First-principles data

gaseous InF(OH)2, name: fluorodihydroxoindium
functional: ωB97M-V without VV10//ωB97X-D3(BJ)
remark: not checked against measurements
isotropic static electronic polarizability: 6.11 Å³

SiO2(101) in the α-cristobalite phase functionalized with Si-H groups at 4.9 nm⁻², reaction Si-H* + SiMe3(NMe2) → Si-NMe2* + SiHMe3 (SiMe3(NMe2) = (dimethylamino)trimethylsilane), 1.63 nm² supercell
functional: rev-vdW-DF2//r²SCAN+rVV10
remark: r2SCAN+rVV10 missed its lab check on barriers
energy barrier with respect to the adsorbed state: 1.46 eV
ETS − E(separated reactants): 1.08 eV

amorphous 3:1:2 indium-gallium-zinc oxide, Zn atom (bonded to 4 O; 3.99 Å from the defect) at interstitial H (charge +1; as a hydroxyl; nearest metals In at 2.6 Å, In at 2.7 Å, In at 2.8 Å, Ga at 2.8 Å and In at 2.9 Å)
functional: r2SCAN meta-GGA
remark: not checked against measurements; a learned potential made the glass; without the cell's charged background, about 0.2 eV higher per unit of positive charge; with the core hole its sign may differ
initial-state Zn 1s core-level shift (CLS) from the mean Zn binding energy in the defect-free film: 0.62 eV
Zn 1s binding energy shift in the initial-state approximation, relative to the same atom without the defect: 0.26 eV

bare monoclinic WO3(001), ordered monolayer of the carboxylic acid C12H24O2 (R-COOH → RCOO* + H*, R = undecyl, H* on a surface anion), 3.69 molecules per nm², 2 per cell
functional: BEEF-vdW on rev-vdW-DF2 geometries
remark: not checked against measurements; protons moved, so the layer isn't quite the equation's product
reaction energy per molecule relative to the uncoated surface and gas-phase molecules (negative = favorable): -1.59 eV

the gas-phase ion-pair formation e⁻ + SiF(OH)3 → SiF(OH)2⁺ + OH⁻ + e⁻
functional: B2GP-PLYP-D3(BJ)//ωB97X-D3(BJ)
remark: not checked against measurements
thermodynamic energy threshold E_thr at 0 K: 11.50 eV

gas-phase dissociative electron attachment e⁻ + InCl(OiPr) → InCl + OiPr⁻
functional: r²SCAN-D4//ωB97X-D3(BJ)
remark: not checked against measurements
thermodynamic energy threshold E_thr at 0 K: -0.45 eV

a-HfO2 (6.7 OH/nm²), (cyclopentadienyl)tris(dimethylamido)hafnium adsorbed on a full inhibitor layer of ethanethiol (bound by EtSH + OH* → C2H5S* + H2O; 3.3 per nm²), less one molecule per cell,, A = 1.19 nm², P = 10 Pa
functional: transition-state theory on rev-vdW-DF2//r²SCAN+rVV10
remark: not checked against measurements; one patch of a glass that a learned potential made; with estimated vibrations
log₁₀ of the equilibrium fractional surface coverage of the undissociated molecule at 250 °C, reactions excluded: -5.8

the reaction CHCHCHCHCHC* → CCHCHCHCHC* + H* on Rh(111)
functional: RPBE//rev-vdW-DF2
remark: not checked against measurements
ΔrE for separately adsorbed species: -0.20 eV

Si(111), with one OH on each top Si atom, Hf atom (in Cl3Hf; bonded to 3 Cl, and to 3 O of the surface) of the adsorbed product of the step O-H* + HfCl4 → O-HfCl3* + HCl, coverage 0.87 per nm²
functional: r²SCAN on r²SCAN+rVV10 geometries
remark: an idealized termination; the product may have lower forms; less sure, as electrons probably drifted into a level that the hole pulls down
Q_Bader of Hf (final state, incl. core-hole charge): 2.54 e
extra electrons in the adsorbate's Bader volumes with the core hole relative to the ground state (overestimate of charge transfer): 0.43

a-Al2O3 (7.2 OH/nm²), reaction Mo(C6H6)2 → Mo(C6H6)* + C6H6, A = 1.11 nm², P = 10 Pa
functional: transition-state theory on optB88-vdW//r²SCAN+rVV10
remark: r2SCAN+rVV10 missed its lab check on sticking probabilities; a higher saddle may lie on the way; a lower path may exist; a structure isn't fully relaxed; an upper limit; one patch of a glass that a learned potential made; other bonds change too; the slab has a lower form
log₁₀ of the net reaction rate per surface site (s⁻¹) at 150 °C, side reactions ignored: -6.9
log₁₀ of the net reaction rate per surface site (s⁻¹) at 250 °C, side reactions ignored: -5.4
log₁₀ of the net reaction rate per surface site (s⁻¹) at 350 °C, side reactions ignored: -4.4
log₁₀ of the net reaction rate per surface site (s⁻¹) at 450 °C, side reactions ignored: -3.6

amorphous InGaZnO4, O vacancy holding one H (charge 0; with one electron trapped on metals)
functional: LAK on r²SCAN geometries
remark: not checked against measurements; a learned potential made the glass; such forms are almost never the stable ones; most sites may ionize in a larger cell; some sites aren't minima in HSE06; some sites ionize in HSE06
site-averaged root-mean-square width of the overall ESR hyperfine envelope from In, Ga and H nuclei (16 sites): 407.8 mT
total In, Ga and H hyperfine broadening of the ESR signal (1σ), lowest of 16 sites: 37.0 mT
rms width of the whole ESR spectrum from In, Ga and H hyperfine splittings (largest of 16 sites): 824.8 mT
1σ spread of ΔB_rms for the full ESR pattern from In, Ga and H hyperfine splittings (16 sites): 272.3 mT

adsorbed SiH2Br on Si-terminated C54-TiSi2(111)
functional: r²SCAN+rVV10//rev-vdW-DF2
remark: the same calculation in rev-vdW-DF2 missed its lab check
formation energy E_f with respect to gaseous SiH4, HBr and H2: -1.40 eV

amorphous 1:1:4 indium-gallium-zinc oxide, O atom (bonded to 4 Zn at 1.93 to 2.02 Å), non-defective cell, melt-quench realization 1
functional: HSE06 on r²SCAN geometries
remark: such values missed their lab check; a learned potential made the glass
C_Q(¹⁷O): -2.73 MHz

cyclic surface species cyclo[CH(SiI3)CHCHCHCH] on the mixed nickel/silicon-terminated NiSi(111) face
functional: r²SCAN+rVV10//rev-vdW-DF2
remark: the same calculation in rev-vdW-DF2 missed its lab check on binding energies
harmonic ΔG_ads at 200 °C, 10 Pa: -0.79 eV
harmonic ΔG_ads at 300 °C, 10 Pa: -0.45 eV
harmonic ΔG_ads at 400 °C, 10 Pa: -0.12 eV

Hf (P63/mmc), Cu migration by the interstitial mechanism
functional: r2SCAN meta-GGA
remark: not checked against measurements; a lower path may be missing; activation energies built on it missed their lab check
migration barrier Em (∥ [001]): 0.45 eV
upper bound on the migration barrier for three-dimensional diffusion: 0.49 eV

single Ru impurity atom in glassy SiOₓ with x = 1.5, q = 0, mean over supercells
functional: r2SCAN meta-GGA
remark: the glass is a bond-switching model; an electronic state is unsure
total spin moment at the transition state (TS) of the hop: 1 μB
dNN(Ru) at the migration transition state: 2.15 angstrom
strain energy of the amorphous host at the migration saddle point: 1.65 eV

B20 AlPd, r2SCAN-relaxed structure
functional: r²SCAN + Boltzmann transport with a constant mean free path
remark: this method missed its lab check
apparent carrier concentration from the magnitude of the mean Hall coefficient at 295 K: 0.872 ×10²² cm⁻³
295 K Hall mobility per nm of MFP: 3.90 cm²/Vs

CdMo6S8 (R-3), r2SCAN-relaxed structure
functional: r2SCAN meta-GGA
average carrier speed at the Fermi level: 1.87 ×10⁵ m/s

aqueous conversion of [Zr(C3H4O3)(OH)2(H2O)3] (capped trigonal prismatic, singlet, ligand bound by 1 alcohol O and 1 carboxyl O) to [Zr(C3H5O3)(OH)3(H2O)2] (capped trigonal prismatic, singlet, ligand bound by 1 alcohol OH and 1 carboxyl O, protonated at coordinated alcohol O), balanced by liquid water; ligand, in any protonation state: L-lactate
functional: ωB97M-V/SMD//B3LYP-D4 with 12 explicit outer waters and a learned potential's vibrations
remark: not checked against measurements; unsure by about 10 kJ/mol
standard-state Gibbs free energy change (25 °C): 30.0 kJ/mol

single interstitial Ru atom in a-SiBCN:H with 8% H, charge 0 e, most stable site in each amorphous cell, cell-averaged
functional: r2SCAN meta-GGA
remark: the glass is a bond-switching model; the guest binds to a flaw of the glass in some cells
net Bader charge of Ru: -0.20 e
total magnetization: 0 μB

bare ruthenium(0001), (tert-butylimido)tris(dimethylamido)tantalum adsorbed on a full inhibitor layer of (dimethylamino)trimethylsilane (bound by SiMe3(NMe2) → SiC5H14N* + ½ H2; 1.9 per nm²), A = 1.57 nm², P = 10 Pa
functional: transition-state theory on r²SCAN+rVV10
remark: not checked against measurements; with estimated vibrations
log₁₀ of the equilibrium fractional surface coverage of the undissociated molecule at 250 °C, reactions excluded: -13.6

TiN (100), bare, reaction [C4H7O]* + Ru(chd)(CO)3 → [C4H7O]Ru(chd)(CO)2* + CO (Ru(chd)(CO)3 = tricarbonyl(1,3-cyclohexadiene)ruthenium) at a full inhibitor layer of butanal (bound by butanal → C4H7O* + ½ H2; 5.6 per nm²), less one molecule per cell,, 1.78 nm² supercell
functional: optB88-vdW//r²SCAN+rVV10
remark: not checked against measurements
ETS − E(separated reactants): 1.81 eV
ΔEr for forming the adsorbed products from the non-interacting reactants: 0.82 eV
energy of the separated products relative to the separated reactants: 0.97 eV

free-standing Hf0.5Zr0.5O2 slab (parent phase: monoclinic P21/c, orientation: (111), cation layers: 3), alternating Hf and Zr planes, bare surfaces
functional: r²SCAN+rVV10
remark: not checked against measurements
surface energy γ (mean of both faces): 1.62 J m⁻²
energy above the bulk monoclinic (P21/c) polymorph: 825.1 meV per cation
absolute electrostatic potential energy difference between the vacuum regions on either side of the slab: 0.01 eV

AlIr (Pm-3m), free-standing 2.33 nm thick (110) film, 11 monolayers, 300 K, transport along [1-10]
functional: RPBE on rescaled r²SCAN geometries
remark: not checked against measurements
ballistic conductance per unit width: 8.11 G₀/nm
ballistic conductance per unit cross-sectional area: 0.266 ×10¹⁵ S/m²
ballistic conductance per area normalized to the bulk value: 0.829
bulk-normalized conductivity (CRTA, same τ as bulk): 0.664

reaction MoO(Cp)* → MoO* + (Cp)* on Mo(321)
functional: harmonic transition-state theory on RPBE//rev-vdW-DF2
log10 kf(200 °C) in s⁻¹: 9.7
log10 kf(300 °C) in s⁻¹: 10.2
log10 kf(400 °C) in s⁻¹: 10.6
log10 of the backward rate constant in site⁻¹ s⁻¹ at 300 °C and unit coverages: 4.3

an isolated pair of neutral B and Rh atoms, lowest electronic state found, spin-unrestricted
functional: scalar-relativistic r²SCAN
net number of unpaired spins at a separation of 0.125 Å: 2
net number of unpaired spins at a separation of 0.15 Å: 2
net number of unpaired spins at a separation of 0.2 Å: 2
net number of unpaired spins at a separation of 0.25 Å: 0.00
net number of unpaired spins at a separation of 0.3 Å: 0.00
net number of unpaired spins at a separation of 0.35 Å: 0.00

H2O2 + GeH(OH)3 reaction yielding H2O + Ge(OH)4 in water, undissociated solutes at 1 mol L⁻¹ in pure water, no explicit solvent molecules
functional: r²SCAN-D4/SMD//B3LYP-D4
remark: checked against only a few measurements
free energy of reaction ΔGr (T = 25 °C): -371.7 kJ/mol

isolated system of one neutral calcium atom and one neutral cadmium atom, lowest-energy spin-unrestricted solution found
functional: scalar-relativistic ωB97M-V
remark: unlike r2SCAN's
net number of unpaired spins at a separation of 0.45 Å: 2
net number of unpaired spins at a separation of 2.4 Å: 0.00

SiO2 on polar-face GaN, O vacancy (charge +2; 1.2 Å into the amorphous SiO2 from the interface at the Ga face (0001) of GaN; nearest its centre are Ga at 2.3 Å, O at 2.4 Å and Si at 2.9 Å) in a stack
functional: PBEsol on HSE06 geometries
remark: atoms' shifts narrowly missed their lab check; one small model of the interface; atoms move off their sites
defect-induced initial-state O 1s core-level shift for one atom 3.2 Å from the defect center: -0.23 eV
initial-state contribution to the defect-induced N 1s binding-energy shift ΔEB, averaged over 2 atoms at a distance of 3.3 Å from the defect center: 0.98 eV
defect-induced initial-state Ga 2p core-level shift for one atom 3.4 Å from the defect center: 0.23 eV
defect-induced initial-state O 1s core-level shift for one atom 3.4 Å from the defect center: 0.67 eV
defect-induced initial-state Ga 2p core-level shift for one atom 3.5 Å from the defect center: 1.07 eV
defect-induced initial-state O 1s core-level shift for one atom 3.5 Å from the defect center: 1.05 eV

amorphous 5:1:3 indium-gallium-zinc oxide, O atom (bonded to 4 In; 2.47 Å from the defect) at interstitial H (charge -1; as H on metal; nearest metals In at 1.8 Å, In at 2.1 Å, Zn at 2.3 Å, In at 3.2 Å and In at 3.3 Å)
functional: LAK on r²SCAN geometries
remark: such values missed their lab check; a learned potential made the glass; usually not the lowest form at this charge; includes a lasting rearrangement of the glass
C_Q(¹⁷O): 3.42 MHz

C (Fd-3m), Cd on C's site, in its lowest form at each charge
functional: HSE06 hybrid DFT
charge-state +1 relaxation volume, Fermi level pinned to the valence band edge: 14.6 Å³
ΔV_rel (q = +1, EF = EC): 15.5 Å³
dE_f/dε_∥ ((001) biaxial strain, tension positive, charge state +1, EF = E_VBM): -756 meV/%
formation energy strain slope, uniaxial tension ∥ [110], q = +1, EF − E_VBM = 0: -374 meV/%

O vacancy with added H near the interface of SiO2 on Si(001) (model 2), 0.8 Å from interface 1 on the Si side
functional: HISS
remark: one site in one model; shallow levels aren't counted; the passivant doesn't stay bonded at the defect; includes a wider rearrangement of the stack
stable charge state at the Si VBM: 1 e
q at EF = E_CBM of Si: -1 e